A Zn atom (bonded to 4 O; 3.25 Å from the defect) at interstitial H (charge -1; as H on metal; nearest metals Zn at 1.6 Å, In at 2.0 Å, Zn at 3.2 Å, Zn at 3.3 Å and In at 3.7 Å) in low-density amorphous InGaZnO4 (5.53 g/cm³) was studied in r2SCAN meta-GGA (remark: such values missed their lab check; a learned potential made the glass; usually not the lowest form at this charge), where its ⁶⁷Zn quadrupole coupling constant (C_Q) equals 22.5 MHz and its quadrupole asymmetry parameter η equals 0.76.